Simulation summary

gaseous RuEt(CO), name: carbonyl(ethyl)ruthenium; binary-encounter-Bethe (BEB) theory on G0W0 levels//ωB97X-D3(BJ) (remark: not checked against measurements); maximum total electron-impact ionization cross section: 17.2 Å²; electron impact energy at maximum σ_ion: 73 eV
gaseous Ge(vinyl), name: vinylgermanium; binary-encounter-Bethe (BEB) theory on Hartree-Fock orbitals with an ωB97M-V threshold (remark: this method missed its lab check); maximum total electron-impact ionization cross section: 9.18 Å²